1. 4H-SiC [P63mc], Ge on C's site, 4H polytype, hexagonal (h) C site, charge +1, 1 unpaired electron, no free-carrier scattering, 1e20 defects/cm³: PBEsol (partly with r2SCAN force constants) + T-matrix and Boltzmann transport (remark: the same calculation in r2SCAN missed its lab check on dopants that give free carriers; the defect's scattering is probably a little low; leaves out scattering by the defect's spin or reorientation; rough, as its electronic state depends on the k-points; sensitive to a small gap between the defect's levels) lattice thermal conductivity at 300 K (perpendicular to c) 144 W/(m K), lattice thermal conductivity at 300 K (along c) 137 W/(m K)
2. non-crystalline Ga₂O₃, Ga atom (bonded to 4 O; 3.27 Å from the defect) at interstitial H (charge -1; as a hydroxyl; nearest metals Ga at 2.2 Å, Ga at 2.7 Å, Ga at 3.0 Å, Ga at 3.2 Å and Ga at 3.3 Å): HSE06 on r2SCAN geometries (remark: such values missed their lab check; a learned potential made the glass; metals trap two of the electrons, and in HSE06 such forms are almost never as stable as charge +1; includes a lasting rearrangement of the glass) quadrupole coupling C_Q of ⁷¹Ga -17.3 MHz
3. breakup of surface-bound Si₃H₈ into surface-bound SiH₃SiHSiH₃ and H fragments on (021)-oriented, Si-terminated C49 TiSi₂ (crystal axes chosen so that a < c < b): RPBE//rev-vdW-DF2 (remark: not checked against measurements; an adsorbate has partly split) reaction energy (each species adsorbed separately) -0.89 eV
4. amorphous multicomponent oxide with In, Ga and Zn cations in a mole ratio of 1:1:4, O atom (bonded to 1 Ga and 3 Zn; 3.62 Å from the defect) at interstitial H (charge +1; as a hydroxyl; nearest metals Zn at 2.3 Å, Zn at 2.4 Å, Zn at 2.4 Å, In at 2.5 Å and Zn at 2.6 Å): r²SCAN (remark: not checked against measurements; a learned potential made the glass; includes a lasting rearrangement of the glass; without the cell's charged background, about 0.2 eV higher per unit of positive charge; with the core hole its sign may differ) initial-state O 1s binding-energy shift (relative to its element's mean in the defect-free film) 0.21 eV, initial-state O 1s binding-energy shift (relative to the same atom without the defect) -0.08 eV
5. isolated neutral S–As atom pair, head-on approach along the lowest potential curve found, at the stated c.m. energy: scalar-relativistic PBE0 (remark: not checked against measurements) distance of closest approach (at 1 eV) 1.594 Å, distance of closest approach (at 3 eV) 1.540 Å, distance of closest approach (at 10 eV) 1.417 Å, distance of closest approach (at 30 eV) 1.235 Å, distance of closest approach (at 100 eV) 0.969 Å, distance of closest approach (at 300 eV) 0.722 Å
6. monoclinic (P21/c) ZrO2 with uncompensated vacancies on 1.56% of the O sites, clamped to the polar phase's (001) plane at 0% biaxial strain, in its own lowest orientation, Zr32O63 cell: r²SCAN (remark: not checked against measurements) mean static permittivity (at fixed strain) 20.2, static permittivity normal to the film (at fixed strain, with its long axis along the film's normal and its twofold axis in the film's plane) 16.7, mean optical permittivity 5.08, lowest principal static permittivity (at fixed strain) 16.4, middle principal static permittivity (at fixed strain) 21.8, highest principal static permittivity (at fixed strain) 22.5
7. β-phase Si₃N₄ (0001) surface with areal densities of 6.0 NH₂/nm² and 6.0 NH/nm², band of the Si-N stretch of NH bonded to Hf and Si (mixed with the motion of the slab's own bonds; one mode per cell) at the reacting site after the step N-H* + Hf(MeCp)2Me(OMe) → N-Hf(MeCp)2(OMe)* + CH4, 1.5 nm² supercell: GGA-PBEsol (remark: the product may have lower forms) mean length of the stretching bonds 1.731 Å
8. SiHOC(CH3)(CHC(CH3)(O)) adsorbed on Ni/Si-terminated NiSi(010) (axes b < a < c): r2SCAN+rVV10//rev-vdW-DF2 (remark: the same calculation in rev-vdW-DF2 missed its lab check) formation energy (against CH4(g), H2O(g), SiH4(g) and H2(g)) 2.60 eV